Within LDA, hexagonal MoSn3Se8 (P-6m2) is found to have a density of states within about 0.4 eV of the Fermi level of 0.485 states/eV per atom.
Within r²SCAN, tetragonal Ru2Sr3O5Br2 (I4/mmm) is found to have a density of states within about 0.4 eV of the Fermi level of 0.558 states/eV per atom.
rhombohedral Cu5Mo (R-3c) was studied in GGA-PBEsol, where its density of states within about 0.4 eV of the Fermi level equals 0.765 states/eV per atom.
hexagonal AlIn2B3As6 (P-6) was studied in r2SCAN+rVV10 (remark: doubtful), where its density of states within about 0.4 eV of the Fermi level equals 0.080 states/eV per atom.
Within WC, monoclinic InSc6BiN8 (C2/m) is found to have a density of states within about 0.4 eV of the Fermi level of 0.092 states/eV per atom.
Within r²SCAN, rhombohedral Nb2CN (R-3m) is found to have a density of states within about 0.4 eV of the Fermi level of 0.295 states/eV per atom and an energy relative to the Imma order of -21.92 meV/atom.
Within GGA-PBE, orthorhombic Al8CuRh2Co (Cmmm) (-3% (100) biaxial strain) is found to have a density of states within about 0.4 eV of the Fermi level of 0.442 states/eV per atom and a mean in-plane stress, positive in tension of -7.229 GPa.
orthorhombic Au3LaBa2O7 (Pmmm) was studied in r²SCAN, where its density of states within about 0.4 eV of the Fermi level equals 0.138 states/eV per atom.
trigonal ordered CuS0.5Se0.5 (P3m1) was studied in rSCAN, where its density of states within about 0.4 eV of the Fermi level equals 0.341 states/eV per atom.
germanium-II was studied in r²SCAN, where its density of states within about 0.4 eV of the Fermi level equals 0.365 states/eV per atom and its energy relative to the diamond structure equals 364.1 meV/atom.
rhombohedral Sn2Au7Rb4 (R-3m) ([0001] axis strained by +1.5%, remaining dimensions unchanged) was studied in r2SCAN+D3(BJ), where its density of states within about 0.4 eV of the Fermi level equals 0.246 states/eV per atom.
Within r2SCAN+rVV10, monoclinic MoWZr2S8 (Pm) (+3% (001) biaxial strain) is found to have a density of states within about 0.4 eV of the Fermi level of 0.532 states/eV per atom.